{"compound": "the reaction chd* → cyclo[CH2CHCHCHCHCH]* + H* on Ru(0001) precovered with 1.3 cod per nm²", "system": "1.59 nm² cell, chd: 1,3-cyclohexadiene, cod: 1,5-cyclooctadiene", "method": "harmonic transition-state theory on rev-vdW-DF2", "remark": "this method missed its lab check on clean surfaces' barriers; any barrier to entering the layer is left out; may be too fast, as any rise to the separated fragments isn't counted", "base-10 logarithm of the reaction probability per incident gas molecule at 300 °C, if not blocked by the layer": 0.0}